## thermal ALD of ruthenium on Ru(0001) with [RuCl2(CO)3]2 as the precursor and HCOOH as the co-reactant, doses: 10 Pa for 2 s then 100 Pa for 10 s, with 5 s purges
a mean-field microkinetic model on RPBE//rev-vdW-DF2 (worse than guessing on published processes) results
remark: this model missed its lab check; the model has no sink for the precursor's carbon, so any that stays limits growth
lower bound of the atomic layer deposition temperature window, scanned over 50–400 °C: 275 °C

## thermal atomic layer deposition of iridium on the Ir(111) surface with [Ir(C$_{2}$H$_{4}$)$_{2}$(acac)] followed by O$_{3}$ and then H$_{2}$, doses: 10 Pa for 2 s then 100 Pa for 10 s then 100 Pa for 10 s, with 5 s purges, acac: acetylacetonate
a mean-field microkinetic model on rev-vdW-DF2 (worse than guessing on published processes) results
remark: this model missed its lab check; the model has no sink for the precursor's carbon, so any that stays limits growth; the precursor may go on decomposing, so the real window may end far lower; the film may be impure
lower bound of the atomic layer deposition temperature window, scanned over 50–400 °C: 125 °C

## thermal ALD Rh on Rh(111), pulse sequence Rh(CH$_{2}$CHCH$_{2}$)(CO)$_{2}$ → O$_{2}$ → H$_{2}$, doses: 10 Pa for 2 s then 100 Pa for 10 s then 100 Pa for 10 s, with 5 s purges
a mean-field microkinetic model on optB88-vdW//rev-vdW-DF2 (worse than guessing on published processes) results
remark: this model missed its lab check; depends on steps whose barriers are unknown; the model has no sink for the precursor's carbon, so any that stays limits growth
lower bound of the atomic layer deposition temperature window, scanned over 50–400 °C: 100 °C

## thermal ALD of MoSi$_{2}$ with MoF$_{5}$ precursor followed by SiH$_{4}$ co-reactant on MoSi$_{2}$(10$\bar{1}$1) (hexagonal phase, Si termination), doses: 10 Pa for 2 s then 100 Pa for 10 s, with 5 s purges
a mean-field microkinetic model on RPBE//rev-vdW-DF2 (worse than guessing on published processes) results
remark: this model missed its lab check; some by-products' volatility is assumed; saturation is unsure, as dense layers rebuild the surface; a dose's limit may be the assumed depth at some temperatures
lower bound of the atomic layer deposition temperature window, scanned over 50–400 °C: 400 °C
T$_{max}$ of the ALD window (temperature scan from 50 to 400 °C): 400 °C

## thermal ALD of Mo on Mo(110) using bis(ethylbenzene)molybdenum followed by HCOOH, doses: 10 Pa for 2 s then 100 Pa for 10 s, with 5 s purges, PhEt: ethylbenzene
a mean-field microkinetic model on rev-vdW-DF2 (worse than guessing on published processes) results
remark: this model missed its lab check; the model has no sink for the precursor's carbon, so any that stays limits growth; saturation is unsure, as dense layers rebuild the surface; rests on which adsorbates are assumed to crowd each other; the precursor may go on decomposing, so the real window may end far lower; the film may be impure; near this end, deposition starts late, within 200 more cycles
lower bound of the atomic layer deposition temperature window, scanned over 50–400 °C: 400 °C

## thermal TiSi$_{2}$ ALD (first pulse: TiBr$_{4}$, second pulse: SiH$_{4}$, substrate: Si-terminated TiSi$_{2}$(111), Strukturbericht C54), doses: 10 Pa for 2 s then 100 Pa for 10 s, with 5 s purges
a mean-field microkinetic model on r2SCAN+rVV10//rev-vdW-DF2 (worse than guessing on published processes) results
remark: this model missed its lab check; some by-products' volatility is assumed; saturation is unsure, as dense layers rebuild the surface; the window has gaps
lower bound of the atomic layer deposition temperature window, scanned over 50–400 °C: 125 °C
T$_{max}$ of the ALD window (temperature scan from 50 to 400 °C): 400 °C

## AB-type thermal ALD of IrSi (A = IrCl(CO)$_{3}$, B = SiH$_{3}$Cl) on Si-terminated IrSi(011) (cell axes b < a < c), doses: 10 Pa for 2 s then 100 Pa for 10 s, with 5 s purges
a mean-field microkinetic model on rev-vdW-DF2 (worse than guessing on published processes) results
remark: this model missed its lab check; growth from the precursor alone may be false; the model has no sink for the precursor's carbon, so any that stays limits growth; some by-products' volatility is assumed; rests on which adsorbates are assumed to crowd each other; the precursor may go on decomposing, so the real window may end far lower; the film may be impure; by-products leave only because the model's crowding weakens their binding; a dose's limit may be the assumed depth at some temperatures
lower bound of the atomic layer deposition temperature window, scanned over 50–400 °C: 175 °C

## thermal atomic layer deposition of NiAl on the Al/Ni-terminated NiAl(110) surface with Ni(iPr-DAD)2 followed by AlI$_{3}$ and then H$_{2}$, doses: 10 Pa for 2 s then 100 Pa for 10 s then 100 Pa for 10 s, with 5 s purges, iPr-dad: 1,4-diisopropyl-1,4-diazabutadiene
a mean-field microkinetic model on rev-vdW-DF2 (worse than guessing on published processes) results
remark: this model missed its lab check; the model has no sink for the precursor's carbon, so any that stays limits growth; the precursor may go on decomposing, so the real window may end far lower; the film may be impure
lower bound of the atomic layer deposition temperature window, scanned over 50–400 °C: 375 °C

## RhAl film grown by thermal ALD from successive RhF$_{6}$, Al(CH$_{3}$)$_{2}$Cl and H$_{2}$ exposures, in that order, on Al/Rh-terminated RhAl(110), doses: 10 Pa for 2 s then 100 Pa for 10 s then 100 Pa for 10 s, with 5 s purges
a mean-field microkinetic model on rev-vdW-DF2 (worse than guessing on published processes) results
remark: this model missed its lab check; saturation is unsure, as dense layers rebuild the surface; rests on which adsorbates are assumed to crowd each other; the precursor may go on decomposing, so the real window may end far lower; the film may be impure; by-products leave only because the model's crowding weakens their binding; the window has gaps; a dose's limit may be the assumed depth at some temperatures; near this end, the outcome rests on a by-product's vapour pressure, which is very unsure
lower bound of the atomic layer deposition temperature window, scanned over 50–400 °C: 75 °C
T$_{max}$ of the ALD window (temperature scan from 50 to 400 °C): 400 °C

## thermal ALD of WSi2 on Si-terminated tetragonal WSi2(112) from WCl6, then SiH4, then H2, doses: 10 Pa for 2 s then 100 Pa for 10 s then 100 Pa for 10 s, with 5 s purges
a mean-field microkinetic model on rev-vdW-DF2 (worse than guessing on published processes) results
remark: this model missed its lab check; some by-products' volatility is assumed; whether it grows is reversed if a metal atom can join or leave the film with one halogen; saturation is unsure, as dense layers rebuild the surface; rests on which adsorbates are assumed to crowd each other; the precursor may go on decomposing, so the real window may end far lower; the film may be impure; by-products leave only because the model's crowding weakens their binding; a dose's limit may be the assumed depth at some temperatures
lower bound of the atomic layer deposition temperature window, scanned over 50–400 °C: 350 °C
T$_{max}$ of the ALD window (temperature scan from 50 to 400 °C): 400 °C